First-principles data

zirconium titanate [Cmmm, no. 65] (uniaxially strained by +0.75% along [010]) was studied in PBEsol (remark: doubtful), where its effective mass of electrons equals 0.91 m_0.
A freestanding sheet of Hf3Zr2S10 was studied in PBEsol (remark: doubtful), where its effective mass of electrons equals 0.45 m_0.
calcite-type cadmium carbonate (+4.5% biaxial strain parallel to (0001), zero out-of-plane strain) was studied in PBEsol, where its effective mass of electrons equals 0.51 m_0.
Within WC, SnGeSi2O8 [Cmm2, no. 35] is found to have an effective mass of electrons of 0.30 m_0.